DFT results

sX-LDA run on chalcopyrite CdSiAs₂, +2% uniaxial strain along [001] finished: theoretical bandgap energy = 1.13 eV [experiment: unstrained CdSiAs2 (chalcopyrite, I-42d): band gap 1.55 eV (at Γ)]
r²SCAN run on Y₆P₃As₂Bi in C2/m finished: density = 5.489 g/cm^3, mean NN distance = 2.851 Å, cell parameter a = 18.00 Å, unit-cell parameter b = 4.109 Å, c lattice constant = 8.286 Å, conventional unit-cell parameter β = 103.4 °
HSE run on Li2SnO3 in Cmc21 finished: theoretical bandgap energy = 3.76 eV
r²SCAN run on Ba₄N₄ClF in C2 finished: volume per atom = 22.1 A^3/atom
PET-OMat-S (machine-learned potential) run on Mn3ZnSeTe3 in P3m1 finished: lowest zone-centre optic mode frequency (negative when imaginary) = 27.17 cm⁻¹
GGA-PBEsol run on BaTiSe₃ in P6₃/mmc, -1% uniaxial strain along [0001] (remark: doubtful) finished: average DOS within approximately ±0.2 eV of the Fermi level = 0.380 states/eV per atom
SOGGA run on Pt₅Cu₂Al₇ in Cmmm, -2.4% biaxial strain in the (001) plane, other dimensions held (remark: doubtful) finished: strain-induced change in total energy = 21.70 meV/atom
HSE run on Y2SiCrO8 in I-4, at 2 GPa finished: theoretical bandgap energy = 2.00 eV
GGA-PBEsol run on Ag3Mn3VS8 in R-3m finished: net spin moment = 0.77 Bohr magnetons per atom
PET-OMat-S (machine-learned potential) run on ordered LiHf₀.₅Zr₁.₅N₃ in Cm, at 6 GPa finished: volume per atom = 11.4 A^3/atom
PET-OMat-S (machine-learned potential) run on NaRuFeP₂ in F222, F222 order finished: volume per atom = 14.8 A^3/atom
optB86b-vdW run on Co₃CuAg₄ in P3m1 finished: net spin moment = 0.61 Bohr magnetons per atom
MS-B86bl run on Ca₅PdAg₄ in P4/mmm finished: average DOS within approximately ±0.2 eV of the Fermi level = 0.572 states/eV per atom
HSE run on Ta₃Mn₂Pd in P4/mmm finished: theoretical bandgap energy = 0.00 eV
GGA-PBEsol run on Mn₂Mo₃Pt₂Ni₃ in P4/mmm finished: elastic stiffness coefficient c13 = 162.3 GPa, elastic stiffness coefficient c33 = 339.1 GPa, elastic stiffness coefficient c44 = 139.2 GPa, highest spin moment of any atom = 3.258 Bohr magnetons, isotropic Poisson ratio (VRH) = 0.280, isotropic aggregate V_P = 5.478 km s⁻¹
rVV10 run on SnSSe in R3m, on the lattice of WSSe (remark: doubtful: a control may not isolate what it is meant to, or may not be quite as described) finished: mean NN distance = 2.595 Å, average nearest-neighbor distance at the 6-coordinate Sn site = 2.844 Å
SevenNet-0 (machine-learned potential) run on Ca₄N₂Se in Cmcm, at 5 GPa finished: volume per atom = 18.7 A^3/atom
GGA-PBEsol run on NaAg₂TlSe₂ in P3̄m1 finished: cell parameter a = 4.453 Å, c lattice constant = 8.183 Å, density = 7.104 g/cm^3, mean NN distance = 2.793 Å
PBEsol+DMFT run on Mn₂Ir₃Zn in P4/mmm, on the lattice of W2Ir3Zn finished: largest long-lived d-shell local moment in the paramagnetic state = 2.913 Bohr magnetons, largest instantaneous d-electron local moment = 3.245 Bohr magnetons
LDA run on CrWO₃ in R3̄c finished: net spin moment = 0.85 Bohr magnetons per atom
PBEsol+U+SOC run on RbFeF6 in R-3m finished: highest spin moment of any atom = 2.708 Bohr magnetons, largest orbital moment magnitude on any atom = 0.003 Bohr magnetons
SCAN run on Hf2Ni3Si4 in P-3m1 finished: enthalpy of formation = -0.43 eV/atom
r2SCAN+rVV10 run on MnHg₃Se₄ in P4̄3m, +0.5% biaxial strain in the (111) plane finished: average DOS within approximately ±0.2 eV of the Fermi level = 0.035 states/eV per atom, electron spin polarization in an energy window around E_F = 87.03 %, highest spin moment of any atom = 4.363 Bohr magnetons, strain-induced change in total energy = 0.338 meV/atom, half-trace of the in-plane stress tensor (compression negative) = 0.401 GPa
r²SCAN run on ScAgZn₆ in P4/mmm finished: average DOS within approximately ±0.2 eV of the Fermi level = 0.272 states/eV per atom